When Al7Ca2 in R-3m is calculated with r2SCAN meta-GGA, the mean energy of a set of vacancies is 0.47 eV.
When Al4Ba in I4/mmm is calculated with r2SCAN meta-GGA, the mean energy of a set of vacancies is 1.38 eV.
When NSiTi3 in Cmcm is calculated with r2SCAN meta-GGA, the mean energy of a set of vacancies is 2.47 eV.
We ran r2SCAN meta-GGA on Ir2Ru in P-3m1 and found that its mean energy of a set of vacancies is 2.23 eV.